Simulation summary

GaAl2 [I4/mmm]
functional: LDA
remark: doubtful
electronic density of states near the Fermi level (within about 0.2 eV): 0.361 states/eV per atom

Ga2Al3BN6 [Cm]
functional: PBE0
calculated lowest direct band-gap energy E_dir: 5.290 eV